Simulation summary

wurtzite gallium nitride, defect pair of fluorine in an interstitial position and tin replacing gallium, C1 geometry, q = +1
functional: RPBE at r²SCAN's lattice
bond length F-Ga (the shortest at the defect): 1.926 Å